Calculations on Cl4 O1 U1 (I4/m, No. 87) with r2SCAN+rVV10 shifted to the HSE06 gap yield a n_∞ of 2.04, an electronic dielectric constant of 4.15, a n(589 nm) of 2.15, an optical anisotropy Δn in the long-wavelength limit of 0.157, a birefringence at a wavelength of 589 nm of 0.200 and an Abbe coefficient of 11.
Calculations on In3 O6 Sn1 (R-3, No. 148) with r2SCAN yield a shear modulus of 51.6 GPa, a modulus of elasticity of 139 GPa, a negative ratio of transverse to axial strain of 0.35, a mass density of 6.88 g/cm³, a bulk modulus of 151 GPa and a universal anisotropy index A^U of 0.33.
With r2SCAN+rVV10, we obtain for La2NiBi4 (P-4m2) (remark: metallic, and in good metals electrons carry most of the heat) a Pugh ratio (K/G) of 1.99, a longitudinal speed of sound of 3.31 km s⁻¹, a transverse sound velocity of 1.82 km s⁻¹, a Debye sound velocity v_D of 2.03 km s⁻¹, a Debye temperature θ_D of 196 K and a minimum lattice contribution to the thermal conductivity of 0.41 W/(m·K).
With r2SCAN+U, we obtain for CaV2O4 (P21/m) a CBM effective mass of 6.50 m0.
With HSE06, we obtain for Ba2 Cu1 F14 Mn2 (C2/c, No. 15) a maximum absolute local magnetic moment on Mn (atomic-sphere integration) of 2.49 μB and a maximum absolute local magnetic moment on Cu (atomic-sphere integration) of 0.79 μB.
With r2SCAN, we obtain for Ge2 La1 Ni1 (Cmcm, No. 63) a 4s orbital population per Ge atom (occupied states) of 1.4, a DOS-weighted average of E − E_F over occupied Ge 4s states of -8.76 eV, a 4p orbital population per Ge atom (occupied states) of 2.8 and a DOS-weighted average of E − E_F over occupied Ge 4p states of -3.05 eV.
With r2SCAN, we obtain for Ag1 Ca6 Pd5 (Cmmm, No. 65) a shortest Ca–Pd distance of 3.01 Å and a shortest Ca–Ag distance of 3.10 Å.
Calculations on YAm4O9 (Imm2) with r2SCAN yield a plasma energy of 1.15 eV, a square root of the mean-square Fermi velocity of 1.10 ×10⁵ m/s, a ρ_0λ product of 46.5 ×10⁻¹⁶ Ω m², a minimum plasma frequency of 0.48 eV, a Drude plasma energy (maximum over directions) of 1.77 eV and a resistivity–mean free path product along the best axis of 20.7 ×10⁻¹⁶ Ω m².
With r2SCAN, we obtain for Dy4B4O11F2 (C2/c) a heat of formation of -3.45 eV per atom.
With r2SCAN, we obtain for Cr1 Pt2 Sn4 (R-3m, No. 166) an absorption cross section per particle volume (C_abs/V) for a small sphere immersed in water, 400 to 700 nm of 14 μm²/μm³ and an absorption cross section per particle volume (C_abs/V) for a small sphere immersed in water, 700 to 1350 nm of 5.7 μm²/μm³.
Calculations on CsNO2 (P3121) with r2SCAN yield an elastic tensor component C11 of 29.8 GPa, an elastic tensor component C12 of 11.8 GPa, an elastic tensor component C13 of 13.0 GPa, an elastic tensor component C33 of 30.4 GPa, an elastic tensor component C44 of 6.4 GPa and an elastic tensor component C14 of 0.2 GPa.
Calculations on Au6 Cu1 Pd2 (C2/m, No. 12) with r2SCAN yield a L* (CIELAB colour) of 83, an a* of 1, a CIELAB b* of 7 and a metric chroma C*_ab of 7.
With r2SCAN+U, we obtain for Fe1 Mg1 O7 P2 (P-1, No. 2) an elastic tensor component C44 of 48.8 GPa, an elastic tensor component C55 of 65.3 GPa, an elastic tensor component C66 of 75.3 GPa, an elastic tensor component C14 of 2.6 GPa, an elastic tensor component C15 of 28.1 GPa and an elastic tensor component C16 of -6.0 GPa.
With r2SCAN, we obtain for Zr2CoZn16 (R3m) a heat of formation of -0.17 eV per atom.
With r2SCAN shifted to the HSE06 gap, we obtain for As1 F1 O2 Pb1 (Cmcm, No. 63) a direct optical absorption onset E_onset at 1 μm⁻¹ of 3.26 eV, a computed blueshift of the absorption onset from the bandgap of 0.03 eV, a direct optical absorption onset E_onset at 10 μm⁻¹ of 4.63 eV, a coefficient of direct absorption for 589 nm light of 0.00 per μm and a photovoltaic efficiency limit of a 0.5 μm film from direct optical transitions of 2.4 %.
Calculations on Cl6 F1 Li4 V1 (R3m, No. 160) with HSE06 yield a maximum absolute local magnetic moment on V (atomic-sphere integration) of 1.76 μB.